Computed values

orthorhombic InS (No. 58), Rh replacing S, 1/16 substitution by mBEEF (remark: doubtful: it includes the strain energy of another functional's geometry) -> energy of substitution 3.29 eV
low-pressure Mg3BN3, Au replacing B, 1/6 substitution by MACE-MPA-0 (machine-learned potential) -> energy of substitution 3.84 eV
tetragonal Hf5Se4 (No. 87), S replacing Se, 1/12 substitution by PBEsol -> energy of substitution -0.44 eV
SrAu2Ag2 (I4/mmm), Pd substituting for Ag, 1 in 10 by rev-vdW-DF2 (remark: doubtful: it includes the strain energy of another functional's geometry) -> energy of substitution -0.22 eV
elpasolite BiAgCs2Cl6, K replacing Ag, 1/4 substitution by LDA (remark: doubtful) -> energy of substitution -3.14 eV
monoclinic TiPbO3 (No. 15), Sn replacing Pb (site 2 of 2), 1/8 substitution by HSE06 (remark: doubtful: it includes the strain energy of another functional's geometry) -> energy of substitution -0.08 eV
triclinic BiMnAsO5 (No. 2), Al replacing Mn, 1/4 substitution by r2SCAN+rVV10 (remark: doubtful: it includes the strain energy of another functional's geometry) -> energy of substitution -0.99 eV
tetragonal perovskite HfSrO3, Ti replacing Sr, 1/8 substitution by HSE06 (remark: doubtful: it includes the strain energy of another functional's geometry) -> energy of substitution 3.23 eV
cubic CoMn2Ge (No. 216), Si replacing Ge, 1/8 substitution by r2SCAN (remark: doubtful: the run may have ended in a false, metastable or unconverged electronic or spin state) -> energy of substitution -0.41 eV
orthorhombic ordered PbS0.75Se0.25 (No. 65), P replacing S (site 3 of 3), 1/12 substitution by r2SCAN -> energy of substitution 2.00 eV
tetragonal IrBaGe3 (No. 107), As replacing Ge (4-fold site), 1/15 substitution by r2SCAN+rVV10 -> energy of substitution -0.35 eV
monoclinic Ag2GeS3 (No. 8), Cd replacing Ag, 1/12 substitution by r2SCAN -> energy of substitution -0.24 eV
delta-WN (P-6m2), Ti substituting for W, 1 in 18 by PBEsol -> energy of substitution -4.23 eV
orthorhombic ZrO2 (No. 29), Cu replacing Zr, 1/8 substitution by PBEsol -> energy of substitution 11.39 eV
ZrNbTe4 (P-3m1), Ta substituting for Nb, 1 in 4 by rVV10 -> energy of substitution 0.34 eV
triclinic Zn2Hg3Cd2Te7 (No. 1), Au replacing Hg (site 3 of 3), 1/6 substitution by optB88-vdW (remark: doubtful: it includes the strain energy of another functional's geometry) -> energy of substitution 0.64 eV